Computed values

Task: estimate the PBEsol result for Ga_Mn in In2MnZnF6 (Fm-3m) (1 in 4) (remark: doubtful: the moment doesn't fit the electron count, so bands are partly filled on this k-mesh).
Answer: cell spin magnetic moment 14.74 μ_B and largest single-site spin moment (m_max) 4.302 μ_B

Task: estimate the LDA result for a neutral In vacancy in Cu2InAlO4 (C2/m) (32-atom cell).
Answer: cell spin magnetic moment 3.005 μ_B and largest single-site spin moment (m_max) 0.284 μ_B

Q: What does r²SCAN+rVV10 give for Mn substituting for Mg in MgMoN2 (P63/mmc) (12.5% Mn)?
A: The cell spin magnetic moment is 5 μ_B and the largest single-site spin moment (m_max) is 4.107 μ_B.

Q: What does PBEsol give for Mn substituting for Ta in double perovskite Sr2AlTaO6 (Fm-3m) (1 in 4) (remark: doubtful: the moment doesn't fit the electron count, so bands are partly filled on this k-mesh)?
A: The cell spin magnetic moment is 2.66 μ_B and the largest single-site spin moment (m_max) is 2.206 μ_B.

Task: estimate the LDA result for As substituting for O in geikielite (MgTiO3) (R-3) (1 in 24).
Answer: cell spin magnetic moment 1 μ_B and largest single-site spin moment (m_max) 0.733 μ_B

Q: What does r2SCAN give for Hg substituting for Na in Cs2NaGaF6 (R-3m) (1 in 4)?
A: The cell spin magnetic moment is 1 μ_B and the largest single-site spin moment (m_max) is 0.357 μ_B.

Task: estimate the rMS-RPBEl result for S substituting for Se (next to 1 Cr, 3 Na and 2 Sc) in Na2ScCrSe4 (P2/m) (1 in 16).
Answer: cell spin magnetic moment 12 μ_B and largest single-site spin moment (m_max) 3.101 μ_B

Q: What does r²SCAN+D3(BJ) give for Bi_S (site 3 of 3) in ordered ZnS0.6Te0.4 (R3m) (1 in 12) (remark: doubtful: the moment doesn't fit the electron count, so bands are partly filled on this k-mesh)?
A: The cell spin magnetic moment is 0.555 μ_B and the largest single-site spin moment (m_max) is 0.097 μ_B.

Q: What does LDA give for Fe_Ga in chalcopyrite AGS (I-42d) (1 in 8)?
A: The cell spin magnetic moment is 4.997 μ_B and the largest single-site spin moment (m_max) is 3.298 μ_B.

Task: estimate the MS1 result for F_i⁰ in MnZn2WO6 (R3) (40-atom cell) (remark: not the ground state).
Answer: cell spin magnetic moment 19 μ_B and largest single-site spin moment (m_max) 4.516 μ_B

Task: estimate the HSE06 result for a neutral K vacancy (site 2 of 2) in K2TlSbCl6 (R3) (30-atom cell) (remark: doubtful).
Answer: cell spin magnetic moment 0.500 μ_B and largest single-site spin moment (m_max) 0.136 μ_B

Q: What does LDA give for Te_Br (site 1 of 2) in Tl2ReBr6 (C2/m) (1 in 24) (remark: not the ground state; doubtful: the moment doesn't fit the electron count, so bands are partly filled on this k-mesh)?
A: The cell spin magnetic moment is 10.27 μ_B and the largest single-site spin moment (m_max) is 2.103 μ_B.

Q: What does r²SCAN+rVV10 give for a neutral S-on-Ag antisite in SrLaAgS2Te (Cmcm) (36-atom cell) (remark: doubtful)?
A: The cell spin magnetic moment is 0.335 μ_B and the largest single-site spin moment (m_max) is 0.079 μ_B.

Task: estimate the LDA result for Na substituting for Ca (4-fold site) in Ca3SnF2 (Cmcm) (1 in 12).
Answer: cell spin magnetic moment 0.920 μ_B and largest single-site spin moment (m_max) 0.143 μ_B

Q: What does BEEF-vdW give for Vac_F⁰ (site 2 of 3) in CrGe2F6 (P-1) (36-atom cell)?
A: The cell spin magnetic moment is 15 μ_B and the largest single-site spin moment (m_max) is 3.725 μ_B.

Task: estimate the HSE06 result for La_Sr in double perovskite Sr2CoMoO6 (I4/m) (1 in 6) (remark: not the ground state).
Answer: cell spin magnetic moment 8 μ_B and largest single-site spin moment (m_max) 2.701 μ_B

Q: What does r2SCAN give for Bi_Sn in La2SnO5 (Pbam) (1 in 4)?
A: The cell spin magnetic moment is 0.980 μ_B and the largest single-site spin moment (m_max) is 0.140 μ_B.

Q: What does r²SCAN+rVV10 give for F_O (site 3 of 4) in mullite-type Bi2Fe4O9 (1 in 18) (remark: not the ground state)?
A: The cell spin magnetic moment is 39 μ_B and the largest single-site spin moment (m_max) is 3.986 μ_B.

Task: estimate the r2SCAN result for Sb_W in monoclinic nickel(II) tungstate (12.5% Sb) (remark: not the ground state).
Answer: cell spin magnetic moment 17 μ_B and largest single-site spin moment (m_max) 1.749 μ_B

Q: What does r²SCAN+D3(BJ) give for a neutral Te-on-In antisite (site 2 of 7) in In7GaTe3Se5 (P3m1) (48-atom cell)?
A: The cell spin magnetic moment is 1 μ_B and the largest single-site spin moment (m_max) is 0.358 μ_B.

Task: estimate the r2SCAN result for Mn_Hg in cinnabar mercuric telluride (1 in 12).
Answer: cell spin magnetic moment 5 μ_B and largest single-site spin moment (m_max) 4.522 μ_B

Task: estimate the AM05 result for Ca substituting for La in LaVO4 (P21/c) (1 in 4) (remark: doubtful).
Answer: cell spin magnetic moment 0.232 μ_B and largest single-site spin moment (m_max) 0.154 μ_B

Q: What does r²SCAN+D3(BJ) give for Te substituting for Cl in K2OsO2Cl4 (I4/mmm) (1 in 16)?
A: The cell spin magnetic moment is 1 μ_B and the largest single-site spin moment (m_max) is 0.392 μ_B.

Task: estimate the r²SCAN+D4 result for Vac_In⁰ (5-fold site) in Cd2In2O5 (R3m) (36-atom cell).
Answer: cell spin magnetic moment 3 μ_B and largest single-site spin moment (m_max) 0.447 μ_B